DFT results

| Compound | Method | Remark | Rate per path of exchange with a surface atom (25 °C) [s⁻¹] | Rate per path of exchange with a surface atom (100 °C) [s⁻¹] | Rate per path of exchange with a surface atom (250 °C) [s⁻¹] | Rate per path of exchange with a surface atom (400 °C) [s⁻¹] |
|---|---|---|---|---|---|---|
| Pb/Fe(100) (single adatom) | transition-state theory on r2SCAN+rVV10 with RPBE's prefactor | this method missed its lab check on barriers; the prefactor is assumed, and may be tenfold off | 3.3e-07 | 0.0021 | 45 | 11000 |